DFT results

At the rev-vdW-DF2 level, adsorbed CH3NH2 on Ru(0001) shows a d_min(N–Ru), adsorbate N to surface Ru of 2.21 Å, an internal C-H bond length of the adsorbate of 1.10 Å, an internal C-N bond length of the adsorbate of 1.48 Å and an internal N-H bond length of the adsorbate of 1.03 Å.